Simulation summary

At the r2SCAN+rVV10 level, AgNpBr6 [C2/m] shows an in-plane m_e* of 6.7 m0, an electron density-of-states effective mass of 7.3 m0, an effective conduction band density of states (300 K) of 5e+20 per cm³, an energy of the next same-spin conduction band above the lowest conduction band of 0.91 eV, an energy separation to the opposite-spin conduction band minimum of 1.70 eV and an effective mass (holes) of 1.7 m0.